{"formula": "B2Cu2O6Zn", "sg": "P21/c", "xc": "r²SCAN+U", "density [g/cm³]": 4.67, "energy above competing phases [meV/atom]": 42}
{"formula": "MoTa2Ti", "sg": "F-43m", "xc": "r2SCAN meta-GGA", "density [g/cm³]": 12.38, "cohesive energy [eV/atom]": 6.55, "states at Fermi level [per eV per atom]": 1.48}
{"formula": "NbTaW", "sg": "Fmm2", "xc": "r2SCAN meta-GGA", "density [g/cm³]": 14.73, "energy above competing phases [meV/atom]": 45, "cohesive energy [eV/atom]": 7.48, "states at Fermi level [per eV per atom]": 0.93}
{"formula": "MnNiSi2", "sg": "P21/m", "xc": "r2SCAN meta-GGA", "density [g/cm³]": 5.66, "energy above competing phases [meV/atom]": 102, "cohesive energy [eV/atom]": 4.62, "states at Fermi level [per eV per atom]": 0.32}
{"formula": "Ba2O4V", "sg": "P21/c", "xc": "r²SCAN+U", "density [g/cm³]": 5.33, "energy above competing phases [meV/atom]": -8}
{"formula": "GaO4Ta", "sg": "I41md", "xc": "r²SCAN+U", "density [g/cm³]": 8.03, "energy above competing phases [meV/atom]": 40}
{"formula": "Sc5As2Se4", "sg": "C2/m", "xc": "r²SCAN+rVV10", "density [g/cm³]": 4.77, "energy above competing phases [meV/atom]": 32, "cohesive energy [eV/atom]": 5.27, "states at Fermi level [per eV per atom]": 0.25}
{"formula": "Ba3F3N", "sg": "P21/m", "xc": "r2SCAN meta-GGA", "density [g/cm³]": 5.02, "energy above competing phases [meV/atom]": 41, "cohesive energy [eV/atom]": 4.79}
{"formula": "Ni3RhSi4", "sg": "Pm", "xc": "r2SCAN meta-GGA", "density [g/cm³]": 6.52, "energy above competing phases [meV/atom]": 4, "cohesive energy [eV/atom]": 5.32, "states at Fermi level [per eV per atom]": 0.24}
{"formula": "InVO4", "sg": "Cmcm", "measured": "InVO4 (phase not stated): density = 4.61 g/cm³ (crystalline phase)", "xc": "r²SCAN+rVV10", "density [g/cm³]": 4.77, "energy above competing phases [meV/atom]": -55, "cohesive energy [eV/atom]": 5.48}
{"formula": "BaCu2O4", "sg": "Cmmm", "xc": "r²SCAN+U", "density [g/cm³]": 4.98, "energy above competing phases [meV/atom]": -24}
{"formula": "SSeZr", "sg": "P21/m", "xc": "r²SCAN+rVV10", "density [g/cm³]": 4.59, "energy above competing phases [meV/atom]": 2, "cohesive energy [eV/atom]": 5.60}